First-principles data

r²SCAN+rVV10 predicts that the etch step (*O)2SnF2 + HF(g) + H2O(g) → (*O)SnF3···*OH + H2O(g) (HF adding across the Sn-O back bond, with H2O as the proton's relay; once the site has reacted with 1 HF; Sn in place of the reacting Si atom; the site also has a dative bond to *OH) on (101) surface of α-cristobalite SiO2 with a single-silanol density of 4.9 nm⁻² (cell area 1.63 nm²) (remark: not checked against measurements) has a co-adsorption energy of both molecules before reaction (negative if bound) of -1.91 eV.